compound & system & method & remark & result \\
\hline
amorphous Ga-Zn oxide (Ga:Zn = 5:1) & O atom (bonded to 3 Ga at 1.91 to 2.07 Å), defect-free, quenched sample 6 & r2SCAN & such values missed their lab check; a learned potential made the glass & quadrupole coupling C_Q of ¹⁷O 4.70 MHz; field-gradient asymmetry η 0.37 \\
non-crystalline In-Ga oxide of metal composition In:Ga = 1:5 & O atom (bonded to 1 In and 2 Ga; 2.79 Å from the defect) at an O vacancy (charge +2; the missing O was bonded to 1 In and 2 Ga; nearest metals Ga at 1.9 Å, In at 2.2 Å, Ga at 2.3 Å, Ga at 3.2 Å and Ga at 3.3 Å) & LAK on r2SCAN geometries & such values missed their lab check; a learned potential made the glass & quadrupole coupling C_Q of ¹⁷O 5.62 MHz \\
non-crystalline In-Ga oxide of metal composition In:Ga = 2:1 & O atom (bonded to 2 In and 1 Ga; to 3 In and 1 Ga without the defect; 2.10 Å from the defect) at an O vacancy (charge +2; the missing O was bonded to 3 In and 1 Ga; nearest metals Ga at 1.8 Å, In at 2.1 Å, In at 2.1 Å, In at 2.6 Å and Ga at 3.8 Å) & r2SCAN & such values missed their lab check; a learned potential made the glass; includes a lasting rearrangement of the glass & quadrupole coupling C_Q of ¹⁷O 5.50 MHz; field-gradient asymmetry η 0.75 \\
non-crystalline In-Zn oxide of metal composition In:Zn = 1:2 & O atom (bonded to 2 In and 2 Zn; 3.70 Å from the defect) at interstitial H (charge -1; as H on metal; nearest metals Zn at 1.6 Å, In at 1.9 Å, Zn at 2.1 Å, Zn at 2.6 Å and Zn at 3.2 Å) & LAK on r2SCAN geometries & such values missed their lab check; a learned potential made the glass; usually not the lowest form at this charge & quadrupole coupling C_Q of ¹⁷O 2.48 MHz \\
amorphous Ga-Zn oxide (Ga:Zn = 1:1) & O atom (bonded to 2 Ga and 1 Zn at 1.83 to 1.97 Å), defect-free, quenched sample 4 & HSE06 on r2SCAN geometries & such values missed their lab check; a learned potential made the glass & quadrupole coupling C_Q of ¹⁷O 4.90 MHz \\
amorphous In-Zn oxide (In:Zn = 5:1) & O atom (bonded to 2 In and 1 Zn; 2.72 Å from the defect) at interstitial H (charge -1; as a hydroxyl; nearest metals Zn at 2.5 Å, In at 2.6 Å, In at 2.9 Å, In at 2.9 Å and In at 3.0 Å) & HSE06 on r2SCAN geometries & such values missed their lab check; a learned potential made the glass; it may ionize in a larger cell; metals trap two of the electrons, and in HSE06 such forms are almost never as stable as charge +1 & quadrupole coupling C_Q of ¹⁷O 4.49 MHz \\
amorphous indium gallium zinc oxide with an atomic ratio of In:Ga:Zn = 2:3:1 & O atom (bonded to 2 In, 1 Ga and 1 Zn; 3.10 Å from the defect) at an O vacancy holding one H (charge +1; as H on metal; the missing O was bonded to 2 In and 2 Ga; nearest metals Ga at 1.9 Å, In at 2.3 Å, Ga at 2.5 Å, In at 2.8 Å and Ga at 3.6 Å) & HSE06 on r2SCAN geometries & such values missed their lab check; a learned potential made the glass & quadrupole coupling C_Q of ¹⁷O -2.34 MHz \\